Zr3WReOsSi3 (Pm, No. 6) / r2SCAN meta-GGA / calculated band gap 0.00 eV
Mg3As2 (I-42d, No. 122) / DD-r²SCANH with spin-orbit coupling / calculated band gap 2.33 eV [measured: Mg3As2 (cubic, Ia-3): band gap = 2.6 eV]